Calculated properties

Within DFT (r2SCAN), an O atom (bonded to 2 In and 1 Zn; 2.70 Å from the defect) at an O vacancy holding one H (charge +1; as H on metal; the missing O was bonded to 1 In, 1 Ga and 2 Zn; nearest metals Zn at 1.8 Å, In at 2.2 Å, Zn at 2.3 Å, Zn at 3.0 Å and Ga at 3.1 Å) in amorphous InGaZnO4 (cooled at 3 K/ps) (remark: such values missed their lab check; a learned potential made the glass) is found to have a quadrupole coupling C_Q of ¹⁷O of 5.40 MHz and a field-gradient asymmetry η of 0.39.